First-principles data

When an interface-adjacent H interstitial in the SiO2/GaN(1-100) heterostructure (4.6 Å deep in the amorphous SiO2 measured from interface #1, number of bonds: 1 to O for charge +1 e, 1 to Si for charge -1 e) is calculated with TASK (remark: one site in one model; a metastable level in HSE06; its depth differs with its charge; the same calculation in HSE06 missed its lab check), the (0/-1) charge transition level above the VBM of GaN is 2.34 eV.
We ran TASK on the V_Ga(H)_2 defect near the interface of an Al2SiO5 overlayer on GaN(0001) (3.5 Å into the GaN from its (0001) gallium-face interface with Al2SiO5 (interface 1)) (remark: one site in one model; includes a wider rearrangement of the stack; an unsure charge correction; the same calculation in HSE06 missed its lab check) and found that its (+4/+3) charge transition level above the VBM of GaN is 0.26 eV, its (+3/0) charge transition level above the VBM of GaN is 0.70 eV and its (+3/-1) charge transition level above the VBM of GaN is 0.72 eV.
We ran r2SCAN on Si on Ga's site with added H near the interface of Al2O3 on GaN(0001) (3.5 Å into the GaN from its (0001) gallium-face interface with Al2O3 (interface 1)) (remark: one site in one model; one charge is only metastable; the passivant doesn't stay bonded at the defect; its depth differs with its charge; the same calculation in HSE06 missed its lab check) and found that its (+2/+1) charge transition level above the VBM of GaN is 3.15 eV.
We ran HSE06 on a missing nitrogen atom near the interface of Al0.5Ga0.5N coherently grown on GaN(0001) (6.1 Å into the Al0.5Ga0.5N from interface 1, the Ga-face (0001) of GaN against Al0.5Ga0.5N, site bonded to 2 Al + 2 Ga) (remark: one site in one model; a metastable level; this method missed its lab check) and found that its (+3/+2) charge transition level above the VBM of GaN is 0.59 eV, its E_C − E_t (+3/+2, GaN) is 2.62 eV, its (+3/+2) charge transition level above the VBM of Al0.5Ga0.5N is 0.82 eV, its E_C − E_t (+3/+2, Al0.5Ga0.5N) is 3.32 eV, its (+2/+1) charge transition level above the VBM of GaN is 0.51 eV and its E_C − E_t (+2/+1, GaN) is 2.70 eV.
When oxygen vacancy near the interface of (0001)-oriented GaN with HfO2 (interface 2 between GaN (N face, (000-1)) and amorphous HfO2, 1.5 Å into the HfO2, 3 Hf nearest neighbours) is calculated with HISS (remark: one site in one model; one charge is only metastable; the defect moves or rebonds away from this site; the same calculation in HSE06 missed its lab check), the (0/-1) charge transition level above the VBM of GaN is 4.20 eV.
When a missing aluminum atom near the interface of Al0.25Ga0.75N coherently grown on GaN(0001) (d = 1.0 Å into Al0.25Ga0.75N from interface 2, (000-1) N-face of GaN abutting Al0.25Ga0.75N, NN: 4 N) is calculated with r2SCAN (remark: one site in one model; a metastable level in HSE06; the defect moves or rebonds away from this site; the same calculation in HSE06 missed its lab check), the (+3/+2) charge transition level above the VBM of GaN is 0.37 eV.